## β-silicon carbide, B_Si, charge state -1, free-carrier scattering neglected, defect concentration 1 × 10²⁰ cm⁻³
HSE06 (partly with r2SCAN force constants) + T-matrix and Boltzmann transport results
remark: the same calculation in r2SCAN missed its lab check on dopants that give free carriers
lattice thermal conductivity at 300 K (with only the defect's mass change): 449 W/(m K)

## aluminum antimonide (AlSb), Ge_Sb, charge state -1, free-carrier scattering neglected, defect concentration 1 × 10²⁰ cm⁻³
PBEsol (partly with r2SCAN force constants) + T-matrix and Boltzmann transport results
remark: the same calculation in r2SCAN missed its lab check on dopants that give free carriers
lattice thermal conductivity at 300 K (with only the defect's mass change): 33.3 W/(m K)